{"formula": "Na2Ba2UO2S4", "sg": "P-1, no. 2", "xc": "r²SCAN", "high-frequency dielectric constant ε_∞": 4.71, "lowest optical phonon frequency [1/cm]": 65, "maximum phonon frequency ω_max at Γ (with NAC) [1/cm]": 727, "Na vibrational wavenumber (in phase with its own images) [1/cm]": 157}
{"formula": "monoclinic Ga2S3", "xc": "r²SCAN", "high-frequency dielectric constant ε_∞": 5.47, "lowest optical phonon frequency at Γ [1/cm]": 74, "maximum phonon frequency ω_max at Γ (with NAC) [1/cm]": 432, "measured": "Ga2S3 (γ, F-43m): electronic permittivity 5.8 (298 K, infrared reflectivity)"}